Crystal & Case & Functional & Remark & Result \\
\hline
ligand exchange [Pt(OH)4(H2O)2] + C2H7NO → [Pt(C2H6NO)(OH)3(H2O)] + 2 H2O in water & ligand, in any protonation state: ethanolamine & DLPNO-CCSD(T)/CBS//B3LYP-D4 plus ωB97M-V/SMD solvation with no outer waters & not checked against measurements, and ωB97M-V/SMD's mean absolute error on binding constants is 9.3 log units & log10 equilibrium constant (25 °C) 18.2 \\
formation of [Hf(HPO4)(H2PO4)(OH)3(H2O)]²⁻ from [Hf(HPO4)(OH)4(H2O)]²⁻ and H3PO4 in aqueous solution with release of H2O & ligand, in any protonation state: phosphate & r2SCAN-D4/SMD//B3LYP-D4 with no outer waters & not checked against measurements, and ωB97M-V/SMD's mean absolute error on binding constants is 9.3 log units & log10 equilibrium constant (25 °C) 14.4 \\
[Ge(OH)5]⁻ + C6H6O3 = [Ge(C6H5O3)(OH)4]⁻ + H2O (aqueous) & ligand, in any protonation state: maltolate & ωB97M-V/SMD//B3LYP-D4 with 12 explicit outer waters plus a DLPNO-CCSD(T) correction found without them & not checked against measurements, and ωB97M-V/SMD's mean absolute error on binding constants is 2.5 log units & log10 equilibrium constant (25 °C) 7.6 \\
[Sb(OH)6]⁻ + H3PO4 = [Sb(H2PO4)(OH)5]⁻ + H2O (aqueous) & ligand, in any protonation state: phosphate & r2SCAN-D4/SMD//B3LYP-D4 with 12 explicit outer waters & not checked against measurements, and ωB97M-V/SMD's mean absolute error on binding constants is 2.5 log units & log10 equilibrium constant (25 °C) -0.9 \\
the aqueous equilibrium [Zr(OH)4(H2O)2] + C6H5NO2 ⇌ [Zr(C6H4NO2)(OH)3(H2O)] + 2 H2O & ligand, in any protonation state: picolinate & PBE0-D3(BJ)/SMD//B3LYP-D4 with no outer waters & not checked against measurements, and ωB97M-V/SMD's mean absolute error on binding constants is 9.3 log units & log10 equilibrium constant (25 °C) 9.6 \\
[CrO2(OH)2](aq) + C2H2O4(aq) = [CrO2(C2O4)(H2O)](aq) + H2O & ligand, in any protonation state: oxalate & PBE0-D3(BJ)/SMD//B3LYP-D4 with no outer waters & not checked against measurements, and ωB97M-V/SMD's mean absolute error on binding constants is 9.3 log units & log10 equilibrium constant (25 °C) -5.2 \\
formation of [Hf(C6H4O2)2(OH)2]²⁻ and 2 H2O from [Hf(C6H4O2)(OH)4]²⁻ and C6H6O2 in aqueous solution & ligand, in any protonation state: catecholate & PBE0-D3(BJ)/SMD//B3LYP-D4 with no outer waters & not checked against measurements, and ωB97M-V/SMD's mean absolute error on binding constants is 9.3 log units & log10 equilibrium constant (25 °C) 10.3 \\
ligand exchange [Sn(C2H4NO2)(OH)3(H2O)] + C2H5NO2 → [Sn(C2H4NO2)2(OH)2] + 2 H2O in water & ligand, in any protonation state: glycinate & DLPNO-CCSD(T)/CBS//B3LYP-D4 plus ωB97M-V/SMD solvation with no outer waters & not checked against measurements, and ωB97M-V/SMD's mean absolute error on binding constants is 9.3 log units & log10 equilibrium constant (25 °C) 7.4 \\
the aqueous equilibrium [Hf(OH)2(H2O)6]²⁺ + C6H6O2 ⇌ [Hf(C6H4O2)(H2O)6]²⁺ + 2 H2O & ligand, in any protonation state: catecholate & ωB97M-V/SMD//B3LYP-D4 with 12 explicit outer waters & not checked against measurements, and ωB97M-V/SMD's mean absolute error on binding constants is 2.5 log units & log10 equilibrium constant (25 °C) 5.3; standard Gibbs energy of reaction (ΔrG°) at 25 °C -30.1 kJ/mol \\
formation of [B(C2H4NO2)(C2H5NO2)(OH)2] from [B(C2H4NO2)(OH)2] and C2H5NO2 in aqueous solution & ligand, in any protonation state: glycinate & r2SCAN-D4/SMD//B3LYP-D4 with 12 explicit outer waters & not checked against measurements, and ωB97M-V/SMD's mean absolute error on binding constants is 2.5 log units & log10 equilibrium constant (25 °C) -2.1 \\
[NbO(C2H4NO2)(OH)2(H2O)](aq) + C2H5NO2(aq) = [NbO(C2H4NO2)(C2H5NO2)(OH)2](aq) + H2O & ligand, in any protonation state: glycinate & LC-ωPBE-D3(BJ)/SMD//B3LYP-D4 with no outer waters & not checked against measurements, and ωB97M-V/SMD's mean absolute error on binding constants is 9.3 log units & log10 equilibrium constant (25 °C) 1.4 \\
the aqueous equilibrium [Hf(OH)6]²⁻ + C2H5NO2 ⇌ [Hf(C2H3NO2)(OH)4]²⁻ + 2 H2O & ligand, in any protonation state: acetohydroxamate & r2SCAN-D4/SMD//B3LYP-D4 with 12 explicit outer waters & not checked against measurements, and ωB97M-V/SMD's mean absolute error on binding constants is 2.5 log units; a structure keeps a stray imaginary mode & log10 equilibrium constant (25 °C) 5.6 \\
the aqueous equilibrium [Hf(OH)6]²⁻ + C2H6O2 ⇌ [Hf(C2H5O2)(OH)5]²⁻ + H2O & ligand, in any protonation state: ethylene glycol & LC-ωPBE-D3(BJ)/SMD//B3LYP-D4 with no outer waters & not checked against measurements, and ωB97M-V/SMD's mean absolute error on binding constants is 9.3 log units & log10 equilibrium constant (25 °C) 0.8 \\
[Ru(OH)4(H2O)2](aq) + C2H4O2(aq) = [Ru(C2H3O2)(OH)3(H2O)2](aq) + H2O & ligand, in any protonation state: acetate & PBE0-D3(BJ)/SMD//B3LYP-D4 with 12 explicit outer waters & not checked against measurements, and ωB97M-V/SMD's mean absolute error on binding constants is 2.5 log units & log10 equilibrium constant (25 °C) 2.1 \\
ligand exchange [Sb(H2PO4)(OH)2(H2O)2] + H3PO4 → [Sb(H2PO4)2(OH)(H2O)] + 2 H2O in water & ligand, in any protonation state: phosphate & r2SCAN-D4/SMD//B3LYP-D4 with no outer waters & not checked against measurements, and ωB97M-V/SMD's mean absolute error on binding constants is 9.3 log units & log10 equilibrium constant (25 °C) 4.0 \\
formation of [TiO(C6H5O)(OH)3]²⁻ from [TiO(OH)4]²⁻ and C6H6O in aqueous solution with release of H2O & ligand, in any protonation state: phenolate & ωB97M-V/SMD//B3LYP-D4 with 12 explicit outer waters plus a DLPNO-CCSD(T) correction found without them & not checked against measurements, and ωB97M-V/SMD's mean absolute error on binding constants is 2.5 log units & log10 equilibrium constant (25 °C) 2.1 \\